Simulation summary

compound; symmetry; case; method; remark; result
Hf₂Te; P4/nmm, tetragonal; -; r²SCAN+rVV10; -; total magnetic moment per atom 0.00 μ_B/atom
ScV₂O₆; P1, triclinic; -; r²SCAN+U; -; formation energy from the elements -2.80 eV atom⁻¹
Be₇Cd₈SnSi₁₆As₃₂; I4̄, tetragonal; -; r²SCANh; -; mean atomic volume 21.8 Å^3/atom
RuAuBe₂; P4/mmm, tetragonal; -; DFT-r2SCAN; -; bulk elastic modulus 180 GPa
ScGeTe₃; R3̄, rhombohedral; -; r²SCAN+rVV10; -; formation energy from the elements -0.77 eV atom⁻¹
CsK(ClO₄)₂; R3̄m, rhombohedral; -; DFT-r2SCAN; -; "ρ 2.99 g/cm^3; decomposition energy (negative if stable) 41 meV/atom; cohesion energy 2.93 eV atom⁻¹"
Ca₃La₂Ag₃ScF₁₈; P3, trigonal; -; PBE0; -; total magnetic moment per atom 0.00 μ_B/atom
TlLaTiO4; P4/nmm; -; DFT-HSE06; -; theoretical minimum direct band gap 3.58 eV
Ca₂PdGe₃; P6/mmm, hexagonal; -; DFT-r2SCAN; -; bulk elastic modulus 66 GPa
RbScO₂; P6₃/mmc, hexagonal; -; TASK; -; theoretical energy difference ΔEg between the smallest direct and fundamental band gaps in TASK 0.44 eV
InNbO₄; P2/c, monoclinic; -; r²SCAN+rVV10 for the defects, against the other code's G0W0 band edges; -; p-type limit of EF − EV(G0W0) 2.12 eV
CsAlSe₂; C2/c, monoclinic; (010) surface; r²SCAN+rVV10; -; surface formation energy 0.17 J m-2
CsRu₂S₂; I4/mmm, tetragonal; -; DFT-r2SCAN; -; formation energy from the elements -0.71 eV atom⁻¹
Ca19Ag8N7; Fm-3m; -; DFT-r2SCAN; -; bulk elastic modulus 48 GPa
Hf₄ZrN₅; I4/m, tetragonal; (001) surface; DFT-r2SCAN; on (001), N next to Hf, H to N; E_ads(dissociated NH₃, adjacent fragments, r2SCAN) -0.31 eV
SrY2O4; Pnma; -; r²SCAN+rVV10; -; formation energy from the elements -3.69 eV atom⁻¹
Y₅Ge₄; Cmce, orthorhombic; (100) surface; DFT-r2SCAN; on (100), C next to Y, H to Ge; E_ads(dissociated CH₄, adjacent fragments, r2SCAN) -0.41 eV
Hg4CdTeS4; I-4m2; face: (1 1 10); r²SCAN+rVV10; -; "average surface energy of the equilibrium crystal shape 0.33 J m-2; largest {hkl} Wulff area fraction 28 %; equilibrium crystal shape (ECS) flatness 1.32; crystal elongation from the Wulff construction 1; sphericity (Wulff construction) 0.91; energy of formation of a 5 nm nanocrystal -0.217 eV atom⁻¹"
Co₁₆MnGe₇O₃₂; P1, triclinic; -; DFT-HSE06; -; mean atomic volume 10.3 Å^3/atom
MgRh₂Si; Fm3̄m, cubic; (331) surface; DFT-r2SCAN; -; surface formation energy 1.64 J m-2
cotunnite-type PbBr₂; -; interstitial hydrogen atom; the study of a defect (r²SCAN+rVV10, against HSE06's band edges); -; mid-gap defect formation energy in the most favourable chemical-potential limit 1.59 eV
ilmenite-type ZnTiO₃; -; (011̄2) surface, on: anion; DFT-r2SCAN; -; H adsorption energy at an anion site 0.28 eV
Ba₂₄Hf₅ReO₃₆; P3̄, trigonal; -; DFT-r2SCAN; the magnetic order is undecided; "maximum magnetic moment on an individual atom 1.41 Bohr magnetons; magnetic polarization J 0.03 T; energy gain of the FM state over the most stable alternative spin configuration 0.0 meV per magnetic atom"
Zr₆C₅; C2/m, monoclinic; -; DFT-r2SCAN; -; "modulus of elasticity in shear 147 GPa; Young's modulus E 352 GPa"